With MACE-MPA-0 (machine-learned potential), we obtain for SrMg2Au (Cmcm) a shear modulus (Hill average) of 18.71 GPa, a Young's modulus (Hill average) of 46.27 GPa, a Poisson's ratio (Hill average) of 0.236, a longitudinal speed of sound in a polycrystal of 3.232 km/s, a transverse speed of sound in a polycrystal of 1.899 km/s and an elastic Debye temperature of 209.8 K.
Calculations on ZrCoZn (Cmcm) with MACE-MPA-0 (machine-learned potential) yield a shear modulus (Hill average) of 58.62 GPa, a Young's modulus (Hill average) of 154.4 GPa, a Poisson's ratio (Hill average) of 0.317, a longitudinal speed of sound in a polycrystal of 5.330 km/s, a transverse speed of sound in a polycrystal of 2.757 km/s and an elastic Debye temperature of 368.8 K.
Calculations on TaWV4 (Cmmm) with PET-OMat-S (machine-learned potential) yield a shear modulus (Hill average) of 23.02 GPa, a Young's modulus (Hill average) of 66.33 GPa, a Poisson's ratio (Hill average) of 0.441, a longitudinal speed of sound in a polycrystal of 4.506 km/s, a transverse speed of sound in a polycrystal of 1.465 km/s and an elastic Debye temperature of 202.8 K.
Calculations on Hg5Se3Te2 (R3m) with Stillinger-Weber (force field) yield a shear modulus (Hill average) of 16.32 GPa, a Young's modulus (Hill average) of 43.88 GPa, an elastic constant C11 of 70.22 GPa, an elastic constant C12 of 36.24 GPa, an elastic constant C13 of 33.96 GPa and an elastic constant C33 of 74.36 GPa.
With Stillinger-Weber (force field), we obtain for Cd5ZnSeS3Te2 (Cm) a shear modulus (Hill average) of 31.52 GPa, a Young's modulus (Hill average) of 79.93 GPa, a highest zone-centre vibration of the computed cell of 404.1 cm⁻¹, an energy of mixing from Cd5ZnSe4Te2 and Cd5ZnS4Te2 in the Cm structure of -1.480 meV/atom, a Poisson's ratio (Hill average) of 0.268 and a longitudinal speed of sound in a polycrystal of 4.304 km/s.
Calculations on Y2VPO8 (I-4m2) with PET-OMAD-S (machine-learned potential) yield a shear modulus (Hill average) of 54.85 GPa, a Young's modulus (Hill average) of 144.8 GPa, an elastic constant C11 of 239.8 GPa, an elastic constant C12 of 39.03 GPa, an elastic constant C13 of 87.11 GPa and an elastic constant C33 of 331.0 GPa.
With MACE-MPA-0 (machine-learned potential), we obtain for MgCd4S3Te2 (R3m) a shear modulus (Hill average) of 13.55 GPa, a Young's modulus (Hill average) of 36.66 GPa, an elastic constant C11 of 60.70 GPa, an elastic constant C12 of 34.57 GPa, an elastic constant C13 of 27.93 GPa and an elastic constant C33 of 71.27 GPa.
Calculations on Cs2KCoH6 (Fm-3m) with MACE-MPA-0 (machine-learned potential) yield a shear modulus (Hill average) of 10.98 GPa, a Young's modulus (Hill average) of 28.44 GPa, an elastic constant C11 of 34.70 GPa, an elastic constant C12 of 17.46 GPa, an elastic constant C44 of 12.90 GPa and a Poisson's ratio (Hill average) of 0.296.
With MACE-MPA-0 (machine-learned potential), we obtain for YAuSe2 (R-3m) a shear modulus (Hill average) of 10.45 GPa, a Young's modulus (Hill average) of 29.28 GPa, an elastic constant C11 of 57.15 GPa, an elastic constant C12 of 26.88 GPa, an elastic constant C13 of 47.77 GPa and an elastic constant C33 of 155.6 GPa.
Calculations on Ru7Cu (Fm-3m) with GFN1-xTB (tight binding) yield a shear modulus (Hill average) of 106.9 GPa, a Young's modulus (Hill average) of 269.7 GPa, an elastic constant C11 of 295.0 GPa, an elastic constant C12 of 134.7 GPa, an elastic constant C44 of 129.7 GPa and a Poisson's ratio (Hill average) of 0.261.
Calculations on HfTa3CN3 (P3m1) with SevenNet-l3i5 (machine-learned potential) yield a shear modulus (Hill average) of 130.7 GPa, a Young's modulus (Hill average) of 346.4 GPa, an elastic constant C11 of 499.6 GPa, an elastic constant C12 of 245.7 GPa, an elastic constant C13 of 235.7 GPa and an elastic constant C33 of 534.5 GPa.
With MACE-MPA-0 (machine-learned potential), we obtain for Hf5Cu (P4/mmm) a shear modulus (Hill average) of 44.92 GPa, a Young's modulus (Hill average) of 119.0 GPa, an elastic constant C11 of 178.8 GPa, an elastic constant C12 of 63.89 GPa, an elastic constant C13 of 95.79 GPa and an elastic constant C33 of 145.9 GPa.
With SevenNet-l3i5 (machine-learned potential), we obtain for Mg2Cd2Zn2Se3S3 (P1) a shear modulus (Hill average) of 16.67 GPa, a Young's modulus (Hill average) of 45.12 GPa, a highest zone-centre vibration of the computed cell of 327.1 cm⁻¹, an energy of mixing from MgCdZnSe3 and MgCdZnS3 in the Cm structure of 2.495 meV/atom, a Poisson's ratio (Hill average) of 0.353 and a longitudinal speed of sound in a polycrystal of 4.235 km/s.
With GGA-PBEsol, we obtain for Y2Sc2AlN5 (R3m) a shear modulus (Hill average) of 124.5 GPa, a Young's modulus (Hill average) of 308.1 GPa, an elastic constant C11 of 359.1 GPa, an elastic constant C12 of 124.5 GPa, an elastic constant C13 of 97.26 GPa and an elastic constant C33 of 405.1 GPa.
With GGA-PBEsol, we obtain for Ba3Hf2PbO9 (P-3m1) a shear modulus (Hill average) of 88.22 GPa, a Young's modulus (Hill average) of 221.9 GPa, an elastic constant C11 of 267.2 GPa, an elastic constant C12 of 91.57 GPa and an elastic constant C13 of 98.93 GPa.
With SevenNet-l3i5 (machine-learned potential), we obtain for YZrZn2 (Fm-3m) a shear modulus (Hill average) of 29.36 GPa, a Young's modulus (Hill average) of 78.45 GPa, an elastic constant C11 of 98.44 GPa, an elastic constant C12 of 70.52 GPa, an elastic constant C44 of 48.03 GPa and a Poisson's ratio (Hill average) of 0.336.
Calculations on CsMgZnBO3Br2 (R3) with SevenNet-l3i5 (machine-learned potential) yield a shear modulus (Hill average) of 10.52 GPa, a Young's modulus (Hill average) of 27.70 GPa, an elastic constant C11 of 66.14 GPa, an elastic constant C12 of 26.12 GPa, an elastic constant C13 of 13.75 GPa and an elastic constant C33 of 23.26 GPa.
With PET-OMAD-S (machine-learned potential), we obtain for In2GaAlSb4 (P3m1) a shear modulus (Hill average) of 21.91 GPa, a Young's modulus (Hill average) of 56.51 GPa, an elastic constant C11 of 74.35 GPa, an elastic constant C12 of 32.17 GPa, an elastic constant C13 of 25.31 GPa and an elastic constant C33 of 88.77 GPa.
With PET-MAD-S 1.6 (machine-learned potential), we obtain for NaAl2S3I (Cm) a shear modulus (Hill average) of 10.20 GPa, a Young's modulus (Hill average) of 27.24 GPa, a Poisson's ratio (Hill average) of 0.335, a longitudinal speed of sound in a polycrystal of 3.914 km/s, a transverse speed of sound in a polycrystal of 1.950 km/s and an elastic Debye temperature of 218.4 K.
Calculations on CoIrNi4Cu2 (I4/mmm) with PET-OMat-S (machine-learned potential) yield a shear modulus (Hill average) of 87.69 GPa, a Young's modulus (Hill average) of 227.5 GPa, a highest zone-centre vibration of the computed cell of 266.3 cm⁻¹, an energy of mixing from CoNi2Cu and IrNi2Cu in the P4/mmm structure of -5.870 meV/atom, a Poisson's ratio (Hill average) of 0.297 and a longitudinal speed of sound in a polycrystal of 5.251 km/s.
With HSE06 hybrid DFT, we obtain for Ca2LaSc (P4mm) a shear modulus (Hill average) of 15.14 GPa, a Young's modulus (Hill average) of 37.50 GPa, an elastic constant C11 of 45.02 GPa, an elastic constant C12 of 9.62 GPa, an elastic constant C13 of 19.42 GPa and an elastic constant C33 of 29.36 GPa.
With PET-OMat-S (machine-learned potential), we obtain for Pd2AuCu2 (C2/m) a shear modulus (Hill average) of 40.81 GPa, a Young's modulus (Hill average) of 112.3 GPa, a Poisson's ratio (Hill average) of 0.375, a longitudinal speed of sound in a polycrystal of 4.082 km/s, a transverse speed of sound in a polycrystal of 1.824 km/s and an elastic Debye temperature of 251.0 K.
Calculations on PdCuZn2 (Pmmn) with PET-OMat-S (machine-learned potential) yield a shear modulus (Hill average) of 31.30 GPa, a Young's modulus (Hill average) of 86.56 GPa, a Poisson's ratio (Hill average) of 0.383, a longitudinal speed of sound in a polycrystal of 4.269 km/s, a transverse speed of sound in a polycrystal of 1.861 km/s and an elastic Debye temperature of 260.8 K.
Calculations on Ti3HfZn4 (P4/mmm) with MACE-MPA-0 (machine-learned potential) yield a shear modulus (Hill average) of 47.98 GPa, a Young's modulus (Hill average) of 124.7 GPa, an elastic constant C11 of 123.9 GPa, an elastic constant C12 of 95.20 GPa, an elastic constant C13 of 93.17 GPa and an elastic constant C33 of 124.2 GPa.
With DFT-LDA, we obtain for In5PAs4 (I-4m2) a shear modulus (Hill average) of 28.92 GPa, a Young's modulus (Hill average) of 75.01 GPa, an elastic constant C11 of 106.3 GPa, an elastic constant C12 of 29.54 GPa, an elastic constant C13 of 48.86 GPa and an elastic constant C33 of 86.28 GPa.
Calculations on LiIBr2 (P6_3/mmc) with SevenNet-l3i5 (machine-learned potential) yield a shear modulus (Hill average) of 4.74 GPa, a Young's modulus (Hill average) of 12.89 GPa, an elastic constant C11 of 18.62 GPa, an elastic constant C12 of 8.13 GPa, an elastic constant C13 of 8.01 GPa and an elastic constant C33 of 74.46 GPa.
With PET-MAD-S 1.6 (machine-learned potential), we obtain for Ba4RhAsBr2 (P2/m) a shear modulus (Hill average) of 15.40 GPa, a Young's modulus (Hill average) of 39.12 GPa, a Poisson's ratio (Hill average) of 0.270, a longitudinal speed of sound in a polycrystal of 3.122 km/s, a transverse speed of sound in a polycrystal of 1.751 km/s and an elastic Debye temperature of 174.7 K.
Calculations on Ra2ScBiO6 (Fm-3m) with PET-MAD-S 1.6 (machine-learned potential) yield a shear modulus (Hill average) of 81.58 GPa, a Young's modulus (Hill average) of 200.2 GPa, a Poisson's ratio (Hill average) of 0.227, a longitudinal speed of sound in a polycrystal of 5.162 km/s, a transverse speed of sound in a polycrystal of 3.069 km/s and an elastic Debye temperature of 406.9 K.
Calculations on HgZn3Se2Te2 (Cm) with GGA-PBEsol yield a shear modulus (Hill average) of 21.12 GPa, a Young's modulus (Hill average) of 55.93 GPa, a Poisson's ratio (Hill average) of 0.324, a longitudinal speed of sound in a polycrystal of 3.585 km/s, a transverse speed of sound in a polycrystal of 1.830 km/s and an elastic Debye temperature of 204.4 K.
Calculations on KNa2Bi (Fm-3m) with GGA-PBEsol yield a shear modulus (Hill average) of 12.14 GPa, a Young's modulus (Hill average) of 29.77 GPa, an elastic constant C11 of 28.56 GPa, an elastic constant C12 of 12.94 GPa, an elastic constant C44 of 16.31 GPa and a Poisson's ratio (Hill average) of 0.227.
Calculations on MoNi4 (I4/m) with PET-OMAD-S (machine-learned potential) yield a shear modulus (Hill average) of 92.99 GPa, a Young's modulus (Hill average) of 245.9 GPa, an elastic constant C11 of 327.1 GPa, an elastic constant C12 of 168.2 GPa, an elastic constant C13 of 193.1 GPa and an elastic constant C33 of 309.1 GPa. In the lab, Ni0.8Mo0.2 (alloy, Fm-3m) shows a Young's modulus of 189 GPa (film, electrodeposited, 29 wt% Mo, about 6 nm grains, nanoindentation).
With MACE-MPA-0 (machine-learned potential), we obtain for CaTi2Ir2 (I4/mmm) a shear modulus (Hill average) of 35.10 GPa, a Young's modulus (Hill average) of 95.64 GPa, an elastic constant C11 of 154.4 GPa, an elastic constant C12 of 90.43 GPa, an elastic constant C13 of 98.69 GPa and an elastic constant C33 of 160.3 GPa.